Within DFT-PBE, rock-salt NaF (Fm-3m) is found to have a compression modulus of 46 GPa. In the lab, it shows a bulk modulus of 46.5 GPa (rocksalt, 293 K). The Pd_Ni× defect (next to 7 Ni and 5 Pd) in PdNi (#12) (24 atoms per supercell) was studied in DFT-PBEsol, where its average outward displacement of the defect's nearest neighbors equals 0.045 angstrom and its largest displacement of a host atom equals 0.079 angstrom. The O_N defect (site 1 of 3) in Ti₆CN₅ (#2) (1/10 substitution) was studied in MACE-MPA-0 (machine-learned potential), where its ΔE_sub equals -1.71 eV. Ta₂TiC₃(101̄0) surface (#164) (t_film = 8.2 Å) was studied in DFT-PBE, where its surface energy γ equals 3.72 J/m². wurtzite SnC(112̄0) surface (3.5 Å slab, dangling bonds saturated with H) was studied in DFT (LDA), where its slab thickness between the outermost non-H nuclei equals 1.781 angstrom and its d_min (non-H atoms only) equals 2.142 angstrom. The Va_Sc× defect in spinel Sc₂MnSe₄ (28-site supercell, all Δμ = 0 relative to the elemental phases) was studied in DFT-PBE, where its ΔE_f equals 6.05 eV. Within DFT-PBEsol, the K_Ba defect in ordered Ba₀.₅Sr₀.₅TiO₃ (#8) (1/4 substitution) is found to have a calculated width of the largest electronic gap close to E_F of 2.071 eV and a calculated HOMO-LUMO gap of 0.000 eV. Measurements on Ba0.5Sr0.5TiO3 (alloy, Pm-3m) find an optical gap of 3.2 eV (film, spin-coated at 8000 rpm on Si(100), annealed 850 C, reflectance Tauc plot). LiSbTe₂(100) surface (#113) (t_film = 11.0 Å) was studied in SevenNet-0 (machine-learned potential) (remark: doubtful: the cell's symmetry or starting geometry may have kept it from a lower structure), where its surface energy γ equals 0.17 J/m². AlInGa4N6 (Cm) was studied in DFT-PBE, where its electron effective mass equals 0.16 m_0. In3GaP2As2 (Fmm2) was studied in DFT-PBEsol, where its volume per atom equals 25.3 Å³/atom. Si₂CGe(110) surface (#31) (t_film = 9.2 Å) was studied in DFT-PBE, where its workfunction equals 4.29 eV. Within DFT (LDA), Al substituting for Sn in Sn2GeSiO8 (Cmmm) (1 in 4) is found to have a calculated width of the largest electronic gap close to E_F of 1.810 eV and a calculated HOMO-LUMO gap of 0.000 eV. NaFeAs(100) surface (#129) (t_film = 5.9 Å) was studied in MACE-MPA-0 (machine-learned potential), where its surface energy γ equals 0.66 J/m². ordered Hf₀.₅Ti₀.₅N (#187) was studied in DFT-PBEsol, where its D(E) averaged from about 0.2 eV below to about 0.2 eV above E_F equals 0.272 states/eV per atom and its average electron speed at the Fermi level equals 4.994 10⁵ m/s. Within DFT-PBEsol, a film with its surfaces parallel to the (001) planes of MgCuAl₂ (roughly 7 Å in thickness, outermost Al sites occupied by Zn) (remark: doubtful) is found to have a D(E) averaged from about 0.2 eV below to about 0.2 eV above E_F of 0.346 states/eV per atom. Within DFT-PBEsol, Ta substituting for Hf in SrHfO3 (Pnma) (25% Ta) (remark: doubtful) is found to have a total spin moment per cell of 0.250 Bohr magnetons and a maximum spin magnetic moment on a single atom of 0.066 Bohr magnetons.